reaction of ZrF4(g) with 2 Si2Cl6(g) and 6 H2(g) to give ZrSi2(s), 2 SiF2(g) and 12 HCl(g) by rev-vdW-DF2 (remark: this method missed its lab check, putting depositions too far uphill) → reaction energy (electronic) 11.25 eV, free energy of reaction, ΔG_r, at 200 °C and a partial pressure of 1 bar for each gas 7.43 eV, free energy of reaction, ΔG_r, at 300 °C and a partial pressure of 1 bar for each gas 6.66 eV, free energy of reaction, ΔG_r, at 400 °C and a partial pressure of 1 bar for each gas 5.90 eV
reaction [Al(N(CH3)2)3]2(g) + 1/2 [RhCl(CO)2]2(g) → RhAl(s) + Al(N(CH3)2)2Cl(g) + 4 CH3NCH2(g) + 2 CO(g) + 2 H2(g) by optB88-vdW//rev-vdW-DF2 (remark: this method missed its lab check, putting depositions too far uphill) → reaction energy (electronic) 6.37 eV, free energy of reaction, ΔG_r, at 200 °C and a partial pressure of 1 bar for each gas -0.09 eV, free energy of reaction, ΔG_r, at 300 °C and a partial pressure of 1 bar for each gas -1.26 eV, free energy of reaction, ΔG_r, at 400 °C and a partial pressure of 1 bar for each gas -2.41 eV
the reaction HfCp2Cl2(g) + 11/3 SiH2Cl2(g) → HfSi(s) + 5/3 CpH(g) + 5/3 SiHCl3(g) + SiCl2(g) + 5/6 C2H4(g) + 7/3 HCl(g) by rev-vdW-DF2 (remark: this method missed its lab check, putting depositions too far uphill) → reaction energy (electronic) 5.01 eV, free energy of reaction, ΔG_r, at 200 °C and a partial pressure of 1 bar for each gas 3.04 eV, free energy of reaction, ΔG_r, at 300 °C and a partial pressure of 1 bar for each gas 2.63 eV, free energy of reaction, ΔG_r, at 400 °C and a partial pressure of 1 bar for each gas 2.23 eV
reaction Ni(CH2CHCH2)2(g) + 3 SiH3Cl(g) → NiSi2(s) + SiCl3CH2CHCH2(g) + CH3CHCH2(g) + 4 H2(g) by rev-vdW-DF2 (remark: this method missed its lab check, putting depositions too far uphill) → reaction energy (electronic) -3.22 eV, free energy of reaction, ΔG_r, at 200 °C and a partial pressure of 1 bar for each gas -4.17 eV, free energy of reaction, ΔG_r, at 300 °C and a partial pressure of 1 bar for each gas -4.37 eV, free energy of reaction, ΔG_r, at 400 °C and a partial pressure of 1 bar for each gas -4.57 eV
reaction Ru(hfac)2(CO)2(g) + SiH(CH3)3(g) → Ru(s) + SiH3OC(CF3)(CHC(CF3)(O))(g) + Hhfac(g) + 3/2 C2H4(g) + 2 CO(g), Hhfac: hexafluoroacetylacetone (enol), hfac: hexafluoroacetylacetonate by optB88-vdW//rev-vdW-DF2 (remark: this method missed its lab check, putting depositions too far uphill) → reaction energy (electronic) 4.64 eV, free energy of reaction, ΔG_r, at 200 °C and a partial pressure of 1 bar for each gas 1.54 eV, free energy of reaction, ΔG_r, at 300 °C and a partial pressure of 1 bar for each gas 0.96 eV, free energy of reaction, ΔG_r, at 400 °C and a partial pressure of 1 bar for each gas 0.39 eV
the reaction MoBr4(g) + 10/3 SiH3N(CH3)2(g) → MoSi2(s) + 4/3 SiBr3N(CH3)2(g) + 2 CH3NCH2(g) + 6 H2(g) by rev-vdW-DF2 (remark: this method missed its lab check, putting depositions too far uphill) → reaction energy (electronic) -1.45 eV, free energy of reaction, ΔG_r, at 200 °C and a partial pressure of 1 bar for each gas -4.43 eV, free energy of reaction, ΔG_r, at 300 °C and a partial pressure of 1 bar for each gas -4.94 eV, free energy of reaction, ΔG_r, at 400 °C and a partial pressure of 1 bar for each gas -5.47 eV
5 Ti(C6H6)2(g) + 2 Si2Cl6(g) + 6 H2(g) → Ti5Si4(s) + 10 C6H6(g) + 12 HCl(g) by rev-vdW-DF2 (remark: this method missed its lab check, putting depositions too far uphill) → reaction energy (electronic) 2.06 eV, free energy of reaction, ΔG_r, at 200 °C and a partial pressure of 1 bar for each gas -4.02 eV, free energy of reaction, ΔG_r, at 300 °C and a partial pressure of 1 bar for each gas -5.29 eV, free energy of reaction, ΔG_r, at 400 °C and a partial pressure of 1 bar for each gas -6.54 eV
the reaction 5 Ti(CH3CH(CH3)O)4(g) + 3 Si2H6(g) → Ti5Si3(s) + 20 CH3C(CH3)O(g) + 13 H2(g) + 3 SiH4(g) by RPBE//rev-vdW-DF2 (remark: this method missed its lab check, putting depositions too far uphill) → reaction energy (electronic) 23.39 eV, free energy of reaction, ΔG_r, at 200 °C and a partial pressure of 1 bar for each gas -0.33 eV, free energy of reaction, ΔG_r, at 300 °C and a partial pressure of 1 bar for each gas -4.50 eV, free energy of reaction, ΔG_r, at 400 °C and a partial pressure of 1 bar for each gas -8.67 eV
reaction Pt(CH3)3Cp(g) + 71/4 O3(g) → Pt(s) + 8 CO2(g) + 21/4 H2(g) + 71/4 O2(g) + 7/4 H2O(g) by RPBE//rev-vdW-DF2 (remark: this method missed its lab check, putting depositions too far uphill) → reaction energy (electronic) -62.11 eV, free energy of reaction, ΔG_r, at 200 °C and a partial pressure of 1 bar for each gas -71.52 eV, free energy of reaction, ΔG_r, at 300 °C and a partial pressure of 1 bar for each gas -73.37 eV, free energy of reaction, ΔG_r, at 400 °C and a partial pressure of 1 bar for each gas -75.19 eV
reaction Cu(acac)2(g) + Si2H6(g) → Cu(s) + 2 SiH3OC(CH3)(CHC(CH3)(O))(g), acac: acetylacetonate by optB88-vdW//rev-vdW-DF2 (remark: this method missed its lab check, putting depositions too far uphill) → reaction energy (electronic) -1.65 eV, free energy of reaction, ΔG_r, at 200 °C and a partial pressure of 1 bar for each gas -1.58 eV, free energy of reaction, ΔG_r, at 300 °C and a partial pressure of 1 bar for each gas -1.58 eV, free energy of reaction, ΔG_r, at 400 °C and a partial pressure of 1 bar for each gas -1.57 eV
reaction Al(CH3CH(CH2)CH3)3(g) + NiCp(NO)(g) → NiAl(s) + 4/5 CpH(g) + CH3CH(CH3)CH3(g) + 2 CH3C(CH2)CH3(g) + CO(g) + 3/5 H2(g) + 1/2 N2(g) by r²SCAN+rVV10//rev-vdW-DF2 (remark: this method missed its lab check, putting depositions too far uphill) → reaction energy (electronic) -1.47 eV, free energy of reaction, ΔG_r, at 200 °C and a partial pressure of 1 bar for each gas -4.59 eV, free energy of reaction, ΔG_r, at 300 °C and a partial pressure of 1 bar for each gas -5.17 eV, free energy of reaction, ΔG_r, at 400 °C and a partial pressure of 1 bar for each gas -5.75 eV
the reaction Ir(acac)(CO)2(g) + B2H6(g) → Ir(s) + 3/2 C2H4(g) + 4 CO(g) + 1/2 H2(g) + 2 BH3(g), acac: acetylacetonate by rev-vdW-DF2 (remark: this method missed its lab check, putting depositions too far uphill) → reaction energy (electronic) 6.84 eV, free energy of reaction, ΔG_r, at 200 °C and a partial pressure of 1 bar for each gas 1.87 eV, free energy of reaction, ΔG_r, at 300 °C and a partial pressure of 1 bar for each gas 0.97 eV, free energy of reaction, ΔG_r, at 400 °C and a partial pressure of 1 bar for each gas 0.08 eV